DFT results

* Zn2SnO4 (space group P4122, tetragonal), Al atom occupying a Sn lattice site, with the pure elements as reservoirs: rev-vdW-DF2 with HSE06 band edges (remark: not checked against measurements) midgap formation energy -2.16 eV, q minimizing the formation energy E_f(q) at EF = Eg/2 above the VBM -1 e
* MgCp2 adsorbed on Si(111), with one Cl on each top Si atom, coverage 0.87 per nm², intact: r2SCAN+rVV10 net atoms-in-molecules (Bader) charge on the adsorbate 0.02 e, vacuum level shift upon adsorption -0.04 eV
* a Si dangling bond (backed by three Si) near the interface of SiO2 on Si(001), 0.7 Å into the Si from interface 2, total charge +1, reaction: Si-H → bare Si + H in a nearby bond: HISS (remark: one path at one site in one model; the same calculation in HSE06 missed its lab check) E_‡ relative to the neutral passivated site and a separate hole at the Si VBM 2.20 eV
* Cl-covered Ge(001)-2×1, neutral Te atom on Ge's site, 1.28 nm² cell: r2SCAN+rVV10 (remark: this method missed its lab check) surface-layer segregation energy, referenced to the ninth layer, negative if favourable -1.76 eV, ΔE_seg (L9 → L2), <0 favourable -1.25 eV, E_seg, 9th → 3rd layer, between dimer rows (negative if favorable) -0.27 eV, ΔE_seg (L9 → L4, trough site between dimer rows), <0 favourable -0.25 eV, E_seg, 9th → 4th layer, under a dimer row (negative if favorable) 0.01 eV, segregation energy from layer 9 to layer 6, negative if favorable -0.04 eV